Compound; Space group; Functional; Electron effective mass m* [m₀]
NaCa2HgF8; Pmmm; DFT (r2SCAN); 24.00